DFT results

Calculations on a (010)-oriented surface of Al₂Ru₃Ti [Cmmm, orthorhombic] (12.7 Å thin film) with OFR2 yield a computed electronic band gap of 0.00 eV.
Calculations on a slab model of the (110) surface of Al₃Rh₂Nb (roughly 8 angstroms thick, using the ordered phase's crystallographic axes, outermost aluminum atoms replaced by titanium) with DFT (PBEsol) yield a work function φ of 4.61 eV.
Calculations on a (100)-oriented surface of PtRu₆ [C2/m, monoclinic] (8.8 Å thin film) with DFT (PBEsol) yield a DOS within ~0.2 eV of E_F of 1.289 states/eV per atom.
With DFT (LDA), we obtain for the (010) surface of ScZrZn2 [Cmcm] (14.0 Å film) a DOS within ~0.2 eV of E_F of 0.961 states/eV per atom.